DFT results

According to LAK, substitutional Sc on the Ca site in 6R-calcium disilicide [R-3m] (1/8 substitution) has a density of states within about 0.4 eV of the Fermi level of 0.226 states/eV per atom. At the r2SCAN+rVV10 level, substitutional Ru on the Fe site in ScFe4P2 [P42/mnm] (1/16 substitution) shows a density of states within about 0.4 eV of the Fermi level of 0.587 states/eV per atom, a spin polarisation near the Fermi level of -22.48 %, a net spin moment of the cell of 35.92 μB and a largest spin moment on one atom of 2.684 μB. According to GGA-PBEsol, substitutional Ge on the As site in In2Ga2N3As [P3m1] (1/4 substitution) has a density of states within about 0.4 eV of the Fermi level of 0.101 states/eV per atom. According to GGA-PBEsol, IrCo9 [P-6m2] has a density of states within about 0.4 eV of the Fermi level of 1.066 states/eV per atom, a spin polarisation near the Fermi level of -31.85 % and a largest spin moment on one atom of 1.661 μB. At the r2SCAN+SOC level, substitutional Sn on the In site in Pd3In [Pm-3m] (1/8 substitution) shows a density of states within about 0.4 eV of the Fermi level of 0.685 states/eV per atom. According to r2SCAN+rVV10, a neutral Se-on-Te antisite (site 7 of 7) in WV3SeTe7 [R3m] (cell size N_atoms = 36) has a density of states within about 0.4 eV of the Fermi level of 0.277 states/eV per atom, a spin polarisation near the Fermi level of 34.88 %, a net spin moment of the cell of 9.026 μB and a largest spin moment on one atom of 1.250 μB. At the GGA-PBEsol level, substitutional Nb on the Ta site in Ta4WRu3 [I4/mmm] (1/16 substitution) shows a density of states within about 0.4 eV of the Fermi level of 0.865 states/eV per atom. At the HSE06 hybrid DFT level, V6SnGe [Pm-3] shows a density of states within about 0.4 eV of the Fermi level of 0.891 states/eV per atom. At the HSE06 hybrid DFT level, substitutional P on the S site (site 1 of 2) in Sc4SeS3 [Cmmm] (1/12 substitution) shows a density of states within about 0.4 eV of the Fermi level of 0.367 states/eV per atom. At the vdW-DF3-opt1 level, a neutral vacant Al site in Pd5Al2 [P-1] (cell size N_atoms = 28) shows a density of states within about 0.4 eV of the Fermi level of 0.439 states/eV per atom. At the rev-vdW-DF2 level, niobium diselenide [P63/mmc] shows a density of states within about 0.4 eV of the Fermi level of 0.632 states/eV per atom. At the HSE06 hybrid DFT level, substitutional Sb on the Ge site in IrGe2 [Fm-3m] (1/16 substitution) shows a density of states within about 0.4 eV of the Fermi level of 0.352 states/eV per atom. At the AM05 level, substitutional Pb on the Ru site (site 2 of 2) in Ru2Si [Pnma] (1/16 substitution) shows a density of states within about 0.4 eV of the Fermi level of 0.756 states/eV per atom. According to HSE06 hybrid DFT, substitutional S on the Se site (next to 3 Pd) in PtPd2Te4Se2 [Cm] (1/6 substitution) (remark: doubtful: the average over energy may be far from the value at the Fermi level itself, and can even change the other way) has a density of states within about 0.4 eV of the Fermi level of 0.258 states/eV per atom. According to r2SCAN meta-GGA, MgLa12Al3 [P4/mmm] has a density of states within about 0.4 eV of the Fermi level of 1.188 states/eV per atom. According to HISS, a neutral Nb-on-Ta antisite in TaNb3V2C3 [P3m1] (cell size N_atoms = 36) has a density of states within about 0.4 eV of the Fermi level of 0.292 states/eV per atom. At the OFR2 level, a neutral B interstitial in Ag5Al3 [P-4m2] (32-atom cell) shows a density of states within about 0.4 eV of the Fermi level of 0.294 states/eV per atom. According to GGA-PBEsol, substitutional Hg on the In site (site 3 of 3) in In5Ga2Sb7 [F222] (1/15 substitution) has a density of states within about 0.4 eV of the Fermi level of 0.418 states/eV per atom. At the r2SCAN+D3(BJ)-ATM level, a neutral V vacancy (site 2 of 3) in V3Rh5 [Amm2] (32-atom cell) (remark: doubtful: the cells may be in different spin or electronic states, so their differences needn't come from the stated change) shows a density of states within about 0.4 eV of the Fermi level of 0.816 states/eV per atom and a net spin moment of the cell of 10.19 μB. At the r2SCAN+D3(BJ) level, Zn3Al [I4/mmm] shows a density of states within about 0.4 eV of the Fermi level of 0.303 states/eV per atom. According to HSE12s, substitutional N on the O site (3-fold site) in SrCu2O3 [Cmmm] (1/18 substitution) has a density of states within about 0.4 eV of the Fermi level of 0.233 states/eV per atom. At the r2SCAN+rVV10 level, C15 TaV2 [Fd-3m] shows a density of states within about 0.4 eV of the Fermi level of 1.363 states/eV per atom. At the r2SCAN+SOC level, CdAs4 [P21/c] shows a density of states within about 0.4 eV of the Fermi level of 0.065 states/eV per atom. At the optPBE-vdW level, Ir2Zn2Ga [P4/mbm] shows a density of states within about 0.4 eV of the Fermi level of 0.288 states/eV per atom. At the PBEsol+D3 level, Bi substituting for Se in Cu3AsSe4 [I-42m] (1 in 16) shows a density of states within about 0.4 eV of the Fermi level of 0.421 states/eV per atom. According to HISS, substitutional Ag on the Cu site in Ni2CuBi4 [P21/m] (1/4 substitution) has a density of states within about 0.4 eV of the Fermi level of 0.267 states/eV per atom. At the HSE06 hybrid DFT level, a neutral vacant Ge site (site 3 of 3) in Sn3SiGe4 [Amm2] (cell size N_atoms = 32) shows a density of states within about 0.4 eV of the Fermi level of 0.162 states/eV per atom. According to rVV10, substitutional Mo on the W site (site 1 of 3) in TaW3Se7Te [P3m1] (doped with 16.7% molybdenum) (remark: doubtful: the cells may be in different spin or electronic states, so their differences needn't come from the stated change) has a density of states within about 0.4 eV of the Fermi level of 0.260 states/eV per atom. According to r2SCAN+rVV10, Pd6NiCu [P4/mmm] has a density of states within about 0.4 eV of the Fermi level of 1.092 states/eV per atom, a spin polarisation near the Fermi level of -37.12 % and a largest spin moment on one atom of 1.085 μB. At the r2SCAN+rVV10 level, rutile-type iridium oxide shows a density of states within about 0.4 eV of the Fermi level of 0.457 states/eV per atom. At the HSE06 hybrid DFT level, a neutral Ag-on-Ga antisite (4-fold site) in Sr2Au4AgGa3 [C222] (30-atom cell) shows a density of states within about 0.4 eV of the Fermi level of 0.344 states/eV per atom. According to BEEF-vdW, Mo12PtAg2Al [P2/m] has a density of states within about 0.4 eV of the Fermi level of 0.793 states/eV per atom.